Calculations on a Hf atom (in F4Hf; bonded to 4 F, and to Cl of the surface) of reacted HfF4 (turned into ClF4Hf (with Cl from the slab, on Si)) on Si(100)-(2×1) with two Cl atoms per dimer, one at each end (surface coverage 0.85 nm⁻²) with HSE06 ΔSCF on r2SCAN+rVV10 geometries (remark: its lab check passed, but had no case like this; its calibration, in a metal, may not carry over; other products may be lower; less sure, as electrons probably drifted into a level that the hole pulls down; less sure for a transition metal in a compound) yield a core-level Hf 4f7/2 binding energy (from the vacuum level of the adsorbate-free surface, calibrated to one measured line) of 23.00 eV.
With ωB97M-V//ωB97X-D3(BJ), we obtain for the gas-phase dissociative ionization e⁻ + SiF2(NEt2) → SiF(NEt2) + F⁺ + 2 e⁻ (remark: not checked against measurements) a thermochemical threshold energy at 0 K of 21.76 eV.
With HSE06 on r2SCAN geometries, we obtain for an O atom (bonded to 3 Ga; 3.05 Å from the defect) (the higher in coupling of 2 such) at an O vacancy holding one H (charge +1; as H on metal; the missing O was bonded to 2 Ga and 2 Zn; nearest metals Ga at 1.9 Å, Zn at 2.0 Å, Zn at 2.3 Å, Ga at 2.4 Å and Ga at 3.2 Å) in non-crystalline Ga-Zn oxide of metal composition Ga:Zn = 5:1 (remark: such values missed their lab check; a learned potential made the glass) a quadrupole coupling C_Q of ¹⁷O of 5.96 MHz.
Calculations on a substitutional Zr impurity at the Hf site complexed with the H interstitial in monoclinic HfO2 (P2_1/c, monoclinic) (in the q = +1 charge state) with r2SCAN meta-GGA (remark: such values missed their lab check) yield an initial-state O 1s binding-energy shift from the perfect crystal (one atom 3.3 Å from the defect's centre) of 0.20 eV, an initial-state O 1s binding-energy shift from the perfect crystal (mean over 2 atoms 3.4 Å from the defect's centre) of 0.21 eV, an initial-state O 1s binding-energy shift from the perfect crystal (one atom 3.7 Å from the defect's centre) of 0.16 eV, an initial-state O 1s binding-energy shift from the perfect crystal (one atom 4.2 Å from the defect's centre) of 0.34 eV, an initial-state O 1s binding-energy shift from the perfect crystal (one atom 4.5 Å from the defect's centre) of 0.32 eV and an initial-state O 1s binding-energy shift from the perfect crystal (one atom 4.9 Å from the defect's centre) of 0.35 eV.
With r2SCAN-D4//ωB97X-D3(BJ), we obtain for the gas-phase electron-impact dissociative ionization e + SiOFBr → SiOF⁺ + Br + 2e (remark: not checked against measurements) a thermochemical threshold energy at 0 K of 13.86 eV.
Calculations on a substitutional P impurity at the Si site complexed with the H interstitial in β-Si3N4 (charge -2, C1 symmetry, local vibrational mode: the highest of 2, mainly a stretch of N-H) with PBEsol at r2SCAN's lattice yield a harmonic wavenumber of 3075 cm-1.
With r2SCAN meta-GGA, we obtain for a substitutional As impurity at the Al site in α-Al2O3 (R-3c, rhombohedral) (in the q = +2 charge state) a distance from As to O (the 3 nearest O) of 1.80 Å, a stretching force constant between As and O (the 3 nearest O) of 11.8 eV/Å², a distance from As to O (the 4th to 6th nearest O) of 1.89 Å and a stretching force constant between As and O (the 4th to 6th nearest O) of 5.3 eV/Å².
With r2SCAN+rVV10, we obtain for the reaction Si-O + HF → Si-F + H-O of one molecule with one Si-O bond in amorphous silicon oxycarbide with 9% C and no H (modelled as Si42C10O64) (at one 1.61 Å bond picked as typical, with the attacked Si bonded to 4 O, and the leaving O to 2 Si at an angle of 122° to the bond) (remark: not checked against measurements; the glass is a bond-switching model) an energy of the molecule beside the bond before it reacts (relative to the free gas and the empty glass) of -0.48 eV.
Calculations on a pair of neutral Mo and Ru atoms in vacuum (pair energy minus the sum of the isolated-atom energies, lowest state found) with scalar-relativistic r2SCAN (remark: not checked against measurements) yield an interaction energy (0.3 Å apart) of 10916.3 eV, an interaction energy (0.35 Å apart) of 7467.5 eV, an interaction energy (0.4 Å apart) of 5237.3 eV, an interaction energy (0.45 Å apart) of 3679.3 eV, an interaction energy (0.5 Å apart) of 2667.8 eV and an interaction energy (0.6 Å apart) of 1512.8 eV.
With optB88-vdW on rev-vdW-DF2 geometries, we obtain for an ordered monolayer of the phosphonic acid C4H11O3P (R-PO(OH)2 → RPO3* + H2, R = butyl) on clean W(110) single-crystal surface (4.04 molecules/nm², 2 per cell) (remark: this kind of calculation missed its lab check; such changes were mostly too negative; noisy by about 0.05 eV) a change in work function on coating of -1.67 eV.
Calculations on Mo(CO)2 surface species on an MoSi2(112) slab (tetragonal, Si-terminated) with RPBE//rev-vdW-DF2 (remark: the same calculation in rev-vdW-DF2 missed its lab check) yield a formation energy (against Mo(s), CH4(g), H2O(g) and H2(g)) of 2.71 eV.
Calculations on the gas-phase dissociation Ti(NMe2)(OH)2 → Ti(OH)2 + NMe2 with r2SCAN-D4//ωB97X-D3(BJ) (remark: not checked against measurements) yield a bond dissociation energy at 0 K of 3.50 eV.
Calculations on the aqueous-phase conversion of [In(H2O)6]³⁺ to [In(HPO4)(H2O)5]⁺ by uptake of HPO4²⁻ and loss of H2O (ligand, in any protonation state: phosphate) with ωB97M-V/SMD//B3LYP-D4 with 12 explicit outer waters plus a DLPNO-CCSD(T) correction found without them (remark: the same calculation in ωB97M-V/SMD missed its lab check; the method's mean absolute error on like measurements is 2.3 log units) yield a log10 of the binding constant at 25 °C of 8.2.
With r2SCAN meta-GGA, we obtain for an O atom (bonded to 2 In and 1 Ga; 1.76 Å from the defect) at interstitial H (charge -1; as a hydroxyl; nearest metals Ga at 2.4 Å, Ga at 2.5 Å, In at 2.7 Å, In at 2.7 Å and Ga at 2.7 Å) in amorphous In-Ga oxide (In:Ga = 1:1) (remark: not checked against measurements; a learned potential made the glass; metals trap two of the electrons, and in HSE06 such forms are almost never as stable as charge +1; includes a lasting rearrangement of the glass; without the cell's charged background, about 0.2 eV higher per unit of positive charge; with the core hole its sign may differ) an initial-state O 1s binding-energy shift (relative to its element's mean in the defect-free film) of -0.17 eV and an initial-state O 1s binding-energy shift (relative to the same atom without the defect) of 0.25 eV.
Calculations on the Σ33(441)[1-10] STGB in an fcc copper bicrystal with DFT (PBEsol) (remark: not checked against measurements; a lower structure may exist; may depend on the cell's size) yield a work of separation of 2.99 J/m².
Calculations on an O atom (neighbours Zn at 1.90 Å (which has 4 O), In at 2.08 Å (4 O), Zn at 2.16 Å (4 O), In at 2.23 Å (5 O); 3.98 Å from the defect) at an O vacancy (charge +2; the missing O was bonded to 3 In and 1 Zn; nearest metals In at 2.4 Å, In at 2.6 Å, Zn at 2.8 Å, In at 3.2 Å and Zn at 3.3 Å) in underdense amorphous InGaZnO4 of density 5.24 g/cm³ (broadening of 1 eV, energy axis shifted so the ZnO peak matches experiment) with r2SCAN with a full core hole (remark: such values missed their lab check; a learned potential made the glass; includes a lasting rearrangement of the glass) yield an onset of the O K-edge absorption (where the cross-section reaches 0.25 Mb) of 531.51 eV, a centroid of the O K-edge absorption (over 528 to 548 eV) of 538.26 eV, a peak energy of the O K-edge absorption (1st of 3 peaks) of 533.5 eV, a peak energy of the O K-edge absorption (2nd of 3 peaks) of 537.1 eV and a peak energy of the O K-edge absorption (3rd of 3 peaks) of 544.3 eV.
With rev-vdW-DF2, we obtain for the reaction Ru(cymene)(chd)* → Ru(cyclo[CH2CHCHCHCHCH])(cymene)* + H* on Ru(0001) (chd: 1,3-cyclohexadiene, cymene: p-cymene) (remark: this method missed its lab check) an activation barrier from the adsorbed reactant of 0.79 eV and an energy of the transition state relative to the gas-phase reactant of -1.05 eV.
Calculations on the gas-phase reaction Ru(C2H5)Cp(CO)2 + SiH(NH2)3 → RuHCp(CO)2 + Si(NH2)3(CH2CH3) (second reactant: a molecular model of a hydride on nitride; surface modeled: silicon nitride) with ωB97M-V//ωB97X-D3(BJ) (remark: not checked against measurements; part of the path wasn't followed, so the barrier may be higher) yield an activation enthalpy at 298 K (from separated reactants, singlet path) of 171.0 kJ/mol.
With binary-encounter-Bethe (BEB) theory on Hartree-Fock orbitals with an ωB97M-V threshold, we obtain for gaseous SiH(NHMe) (name: hydrido(methylamido)silicon) (remark: not checked against measurements) an electron-impact ionization rate coefficient (Maxwellian electrons, kT = 2 eV) of 5.1e-16 m³/s, an electron-impact ionization rate coefficient (Maxwellian electrons, kT = 3 eV) of 3.2e-15 m³/s, an electron-impact ionization rate coefficient (Maxwellian electrons, kT = 5 eV) of 1.7e-14 m³/s and an electron-impact ionization rate coefficient (Maxwellian electrons, kT = 10 eV) of 7.3e-14 m³/s.
Calculations on gaseous ScCp3 (name: tris(cyclopentadienyl)scandium) with ωB97X-D3(BJ) yield a Hirshfeld charge on the Sc atom of 0.43 e and a Hirshfeld charge on each cyclopentadienyl ligand of -0.15 e.
With r2SCAN+rVV10 with HSE06 band edges, we obtain for a substitutional Na impurity at the Mo site in 3R-MoS2 (R3m, rhombohedral) (remark: such peaks were too low in GaN) an emission peak if radiative (hole capture at charge -2) of 0.82 eV.
With rev-vdW-DF2, we obtain for Ru adsorbed on free-standing single-layer h-BN (remark: not checked against measurements) a binding energy of the free neutral atom to the sheet (positive if bound) of 1.19 eV.
Calculations on an adlayer of atomic O on Al/Ni-terminated NiAl(110) (0.94 nm² cell) with r2SCAN+rVV10//rev-vdW-DF2 (remark: not checked against measurements; the surface itself rearranges; at best metastable in rev-vdW-DF2; may be far too high, as forms that rebuild the surface were set aside) yield a mean formation energy per adsorbate (14.9 per nm², against O2(g)) of -3.41 eV.
With transition-state theory on r2SCAN+rVV10, we obtain for an isolated W adatom on strained Ta(110) (in-plane εxx = εyy = −1.5%) (remark: not checked against measurements) a rate per path of hopping in the easiest direction (25 °C) of 0.92 s⁻¹, a rate per path of hopping in the easiest direction (100 °C) of 280 s⁻¹, a rate per path of hopping in the easiest direction (250 °C) of 190000 s⁻¹ and a rate per path of hopping in the easiest direction (400 °C) of 7.2e+06 s⁻¹.
With CCSD(T)//ωB97X-D3(BJ), we obtain for the gas-phase ion-pair formation e⁻ + VOBr2 → VBr2⁺ + O⁻ + e⁻ (remark: not checked against measurements; some of this molecule's thresholds have a large triples correction) a thermochemical threshold energy at 0 K of 13.54 eV.
Calculations on the fourth intermediate in the aqueous cleavage of the Si-Si bond of SiH2(OH)-Si(OH)3 (a cluster model of silicon) by HF2⁻ (3 further explicit waters, etchant at 1 mol/L, associative path; at this point: with the bond broken and a new group on the center) with B3LYP-D4/C-PCM yield a Si-Si distance (bond to the leaving group) of 5.099 Å.
Calculations on the reaction In(CH3)3(g) + NH2* → NH(In(CH3)2)* + CH4(g) (exchange with a surface group; the two bonds swap partners) at a surface Ga atom on GaN(0001) with H background coverage around the reaction site (three-quarters of the surface atoms H-terminated, an adjacent Ga among them, A = 1.05 nm² per cell) with r2SCAN+rVV10 (remark: the saddle covers only a later part of the step; the surface rearranged as it relaxed) yield a zero-point correction to the activation barrier (from an intermediate) of -0.18 eV and a zero-point correction to the transition-state energy (relative to the separated reactants) of -0.09 eV.
Calculations on HfO2 etching by aqueous HF2⁻ plus NH4⁺ (cluster Hf(OH)3-OHf(OH)3, Hf-O bond broken) (pathway with the new ligand coordinating to the metal first, 3 additional explicit waters, preformed etchant complex at 1 mol/L) with ωB97M-V/SMD//B3LYP-D4 (remark: this method missed its lab check; the metal has fewer neighbors than in many solids, so may react far more easily than its film; the metal may hold too few waters; ωB97M-V's barriers on metals are below measured ones; forms with a further bridge, which can be much lower, were left out) yield a Gibbs energy barrier at 25 °C (largest rise from the reactants or any minimum reached first, even off the path) of 87.1 kJ/mol and a log10 of the Eyring rate per bond in s⁻¹ (25 °C, 1 mol/L of preassociated etchant) of -2.5.
Calculations on a Zn atom (neighbours O at 1.93, 1.94 and 2.04 Å; nearest metal Zn at 2.71 Å; 1.97 Å from the defect) at an O vacancy (charge +1; the missing O was bonded to 4 Zn; nearest metals Zn at 1.8 Å, Zn at 2.0 Å, Zn at 2.2 Å, Zn at 2.7 Å and Zn at 3.6 Å) in non-crystalline Ga-Zn oxide of metal composition Ga:Zn = 1:5 with LAK on r2SCAN geometries (remark: a learned potential made the glass; this form is never the stable one in HSE06) yield a net s spin on the atom (in its PAW sphere) of 0.041 electrons, a net p spin on the atom (in its PAW sphere) of 0.051 electrons and a net d spin on the atom (in its PAW sphere) of 0.008 electrons.
With r2SCAN meta-GGA, we obtain for Si-site Mo at the commensurate MoSi2(110)/TaN(0001) heterointerface, with tetragonal MoSi2 and Ta-terminated TaN of WC type (single antisite per 0.71 nm², domain-matched 4:9 in surface cells, rotated 0.1°, residual strain of 2.8% and 2.5% in the TaN) (remark: not checked against measurements; an idealized interface, with no sites tried inside the TaN) a segregation energy from a substitutional site in bulk MoSi2 (negative if bound) (most stable site) of -2.86 eV.
Calculations on an unsupported (101) nanosheet comprising 8 cationic layers of orthorhombic Pca21-ZrO2 (polar along c, each face with 3 NH in place of 3 O per 37 Å² surface cell, polarity labels refer to the as-cut slab) with r2SCAN+rVV10 (remark: not checked against measurements; the film left that phase as it relaxed, and what it became depends on the search) yield a mean bond length in cation layer 1 (counted from the polarization's positive face) of 2.146 Å, a mean bond length in cation layer 2 (counted from the polarization's positive face) of 2.138 Å, a mean bond length in cation layer 3 (counted from the polarization's positive face) of 2.158 Å, a mean bond length in cation layer 4 (counted from the polarization's positive face) of 2.135 Å, a mean bond length in cation layer 5 (counted from the polarization's positive face) of 2.135 Å and a mean bond length in cation layer 6 (counted from the polarization's positive face) of 2.158 Å.
Calculations on the gas-phase reaction Zr(vinyl)(NMe2)3 → Zr(NMe2)3 + vinyl with a collision-limit estimate on r2SCAN-D4//PBE0-D3(BJ) (remark: not checked against measurements) yield a log10 of an upper bound on the high-pressure rate constant in s⁻¹ (200 °C) of -16.8, a log10 of an upper bound on the high-pressure rate constant in s⁻¹ (300 °C) of -10.6 and a log10 of an upper bound on the high-pressure rate constant in s⁻¹ (400 °C) of -6.2.